{"compound": "HfW2B3", "space_group": "Cmcm", "method": "DFT-r2SCAN", "mass density [g/cm³]": 14.60, "E_compound − E_competing phases [meV per atom]": 91, "atomisation energy per atom [eV/atom]": 7.39, "DOS(EF) [per eV per atom]": 0.29}